We ran r²SCAN+rVV10 on WF6 on an unsupported h-BN monolayer (coverage 0.74 × 10¹⁴ cm⁻², molecular state) and found that its Q_Bader(adsorbate), net is -0.03 e and its vacuum level shift upon adsorption is 0.00 eV.
We ran r²SCAN on r²SCAN+rVV10 geometries on an O atom (bonded to H and C, and to Si of the surface) of intact adsorbed iPrOH on bare Si(100), with buckled dimers (p(2×2)) (coverage 0.85 per nm²) and found that its Bader atomic charge q(O) in the electronic ground state is -1.30 e, its final-state Bader charge of O, including the core-hole charge is -0.87 e and its Bader electron gain ΔN of the adsorbate in response to core ionization (overestimates the transferred charge) is 0.23.